With PET-OMat-S (machine-learned potential), we obtain for orthorhombic In2Ni [#70] (remark: without LO-TO splitting) an ω_max(Γ) of 200 cm⁻¹.
With rVV10, we obtain for monoclinic Mo4WS10 [#8] (remark: without LO-TO splitting) an ω_max(Γ) of 438 cm⁻¹.
With DFT-PBEsol, we obtain for hexagonal GaPd2Sc [#194] (remark: without LO-TO splitting) an ω_max(Γ) of 217 cm⁻¹.
Calculations on Ru2PtGa3 [Cmmm] with MACE-MPA-0 (machine-learned potential) (remark: without LO-TO splitting) yield an ω_max(Γ) of 213 cm⁻¹.
With DFT-PBEsol, we obtain for hexagonal Sn3Pd2RuMg3 [#189] (remark: without LO-TO splitting) an ω_max(Γ) of 256 cm⁻¹.
With PET-OMat-S (machine-learned potential), we obtain for rhombohedral SnFeLa2O6 [#148] (remark: not the ground state; without LO-TO splitting) an ω_max(Γ) of 586 cm⁻¹.
With DFT-PBEsol, we obtain for hexagonal VCaGe3 [#194] (remark: without LO-TO splitting) an ω_max(Γ) of 299 cm⁻¹.
With DFT-PBEsol, we obtain for Y2CuAs2 [P63/mmc] (remark: without LO-TO splitting) an ω_max(Γ) of 258 cm⁻¹.
Calculations on tetragonal Na4KI5 [#139] with DFT-PBEsol (remark: without LO-TO splitting) yield an ω_max(Γ) of 157 cm⁻¹.
Calculations on monoclinic HgCa2Br6 [#12] with rVV10 (remark: without LO-TO splitting) yield an ω_max(Γ) of 228 cm⁻¹.
Calculations on tetragonal PdRh2Ti3 [#123] with DFT-PBEsol (remark: without LO-TO splitting) yield an ω_max(Γ) of 278 cm⁻¹.
With MACE-MPA-0+D3(BJ) (machine-learned potential), we obtain for KAl2NbO6 [C2/c] (remark: without LO-TO splitting) an ω_max(Γ) of 875 cm⁻¹.
Calculations on Pd6NiAl2 [Fmmm] with PET-OMat-S (machine-learned potential) (remark: without LO-TO splitting) yield an ω_max(Γ) of 307 cm⁻¹.
With DFT-r2SCAN, we obtain for trigonal Ga3InN2As2 [#156] (remark: without LO-TO splitting) an ω_max(Γ) of 614 cm⁻¹.
With PET-OMAD-S (machine-learned potential), we obtain for monoclinic Au3Pd2La2 [#12] (remark: without LO-TO splitting) an ω_max(Γ) of 172 cm⁻¹.
Calculations on Pd8In [I4/mmm] with PET-OMAD-S (machine-learned potential) (remark: without LO-TO splitting) yield an ω_max(Γ) of 197 cm⁻¹.
Calculations on Sc4GaN5 [Immm] with MACE-MPA-0+D3(BJ) (machine-learned potential) (remark: without LO-TO splitting) yield an ω_max(Γ) of 646 cm⁻¹.
Calculations on tetragonal Al2ZnNi3 [#123] with DFT-PBEsol (remark: without LO-TO splitting) yield an ω_max(Γ) of 350 cm⁻¹.
With PET-OMAD-S (machine-learned potential), we obtain for orthorhombic CuSc2Y [#63] (remark: without LO-TO splitting) an ω_max(Γ) of 240 cm⁻¹.
Calculations on monoclinic Sn3In8 [#12] with DFT-PBEsol (remark: without LO-TO splitting) yield an ω_max(Γ) of 105 cm⁻¹.
Calculations on Sc3Ni2Ga [P4/mmm] with DFT-PBEsol (remark: without LO-TO splitting) yield an ω_max(Γ) of 268 cm⁻¹.
Calculations on tetragonal AgNa2Cl3 [#139] with PET-MAD-S 1.6 (machine-learned potential) (remark: without LO-TO splitting) yield an ω_max(Γ) of 185 cm⁻¹.
Calculations on tetragonal Au2RhSc3 [#123] with DFT-PBEsol (remark: without LO-TO splitting) yield an ω_max(Γ) of 256 cm⁻¹.
Calculations on hexagonal Ti4SbN2S [#187] with PET-MAD-S 1.6 (machine-learned potential) (remark: without LO-TO splitting) yield an ω_max(Γ) of 521 cm⁻¹.